* monoclinic SrBaAsSbO6 in #8: AFQMC cohesive energy 4.720 eV per atom
* rhombohedral MgBa2B2O6 in #166: AFQMC cohesive energy 6.140 eV per atom
* rhombohedral LiSbTe2 in #166: AFQMC cohesive energy 2.813 eV per atom
* AgZnPO4 in I-4: AFQMC cohesive energy 4.503 eV per atom